Calculated properties

Fluorine in an interstitial position neighboring oxygen-site nitrogen (F_i–N_O) in monoclinic zirconium dioxide in P21/c (charge -1, spin 1/2, on the O site with 3 Zr at a mean 2.09 Å, about C1 symmetry, nucleus: Zr with 6 O at 2.08 to 2.32 Å, 1 N at 2.12 Å and 1 F at 2.28 Å, 2.12 Å from the atom with the most spin) was studied in DD-PBE0 on HSE06 geometries (remark: this charge is never the stable one), where its atomic spin population (Voronoi partitioning) equals 0.007 electrons.
Cu on Ti's site in rutile TiO2 in P42/mnm (net spin 2 μB at charge -1 and 1 μB at charge -2) was studied in HISS + one-dimensional multiphonon theory with HSE06 coupling (remark: depends on the cell's size; the host also self-traps holes; other routes probably dominate; such values missed their lab check badly, and real capture can be far faster), where its direct MPE hole capture cross section at 300 K (initial charge -2) equals 6.4e-18 cm².
Within r²SCAN ΔSCF on r²SCAN+rVV10 geometries, a C atom (bonded to 3 H and C; one of 3 alike) of intact adsorbed tBuNH2 on clean (111) surface of iridium (coverage = 0.98/nm2) (remark: its lab check passed, but had no case like this) is found to have a C 1s binding energy (referenced to the Fermi level, calibrated to one measured line) of 284.35 eV.
Within ωB97M-V/SMD//B3LYP-D4, the first intermediate (IM1) of the aqueous Si(GeH3)(OH)2-GeH3 + HF reaction (Si–Ge cleavage, SiGe cluster model) (6 further explicit waters, etchant at 1 mol/L, associative path; at this point: adduct) is found to have a Wiberg bond order between the central Si and the leaving Ge of 0.76, an IAO charge on the central Si atom of 1.28 e, an IAO partial charge of the leaving germanium atom of 0.01 e and a Wiberg bond index (WBI) for the new Si-F bond of 0.39.
the oxidation of the Si-Si bond of SiH2-Si by peracetic acid with HF in water, on an edge of a ten-atom silicon cage capped with H as on a (100) face (cluster model) (stepwise oxidation mechanism, with 3 additional explicit waters, etchant as a preformed complex at 1 M) was studied in LC-ωPBE-D3(BJ)/SMD//B3LYP-D4 (remark: this method missed its lab check), where its Gibbs free energy of activation ΔG‡ at 25 °C for the greatest climb from the reactants or any previously reached minimum equals 142.2 kJ mol⁻¹ and its log10 k (Eyring, per bond, k in s⁻¹, 25 °C, 1 M preassociated etchant) equals -12.1.
Within PBEsol on r²SCAN geometries, K on Si's site in IrSi in Pnma (remark: not checked against measurements; may not be converged with the cell's size) is found to have a defect formation energy of dissolved K, chemical potentials fixed by bulk K and bulk Si of 6.20 eV.
Within binary-encounter-Bethe (BEB) theory on G0W0 levels//ωB97X-D3(BJ), gaseous Ir(iPr-amd)(C2H4) (name: (N,N'-diisopropylacetamidinato)(ethylene)iridium) (remark: not checked against measurements) is found to have a total electron-impact ionization cross section at 8 eV of 0.891 Å², a total electron-impact ionization cross section at 10 eV of 2.82 Å², a total electron-impact ionization cross section at 12 eV of 5.00 Å², a total electron-impact ionization cross section at 15 eV of 9.82 Å², a total electron-impact ionization cross section at 20 eV of 19.2 Å² and a total electron-impact ionization cross section at 30 eV of 32.1 Å².
Within r2SCAN, a Zn atom (bonded to 4 O; 2.88 Å from the defect) at interstitial H (charge -1; as a hydroxyl; nearest metals Zn at 2.3 Å, Zn at 2.3 Å, Zn at 2.4 Å, Zn at 2.6 Å and Zn at 2.9 Å) in amorphous GaZnO_x (Ga/Zn = 1/5) (remark: such values missed their lab check; a learned potential made the glass; it may ionize in a larger cell; metals trap two of the electrons, and in HSE06 such forms are almost never as stable as charge +1; includes a lasting rearrangement of the glass) is found to have a ⁶⁷Zn NQCC (C_Q) of -15.2 MHz and an electric field gradient asymmetry parameter of 0.84.